Calculated properties

bare Co(0001), Ti atom (in Cl2Ti; bonded to 2 Cl, and to 4 Co of the surface) of the adsorbed product of the step TiCl3* → TiCl2* + Cl* (earlier: TiCl4 dissociates at its bond to Cl), coverage 1.19 per nm² / r²SCAN+rVV10 (remark: the product may have lower forms) / Ti-Cl bond distance: 2.29 angstrom / closest Ti–Co contact distance to the surface: 2.27 angstrom / length of the longest bond from titanium to surface cobalt: 2.80 angstrom / height h above the top non-H atom of the adsorbate-free slab: 1.9 angstrom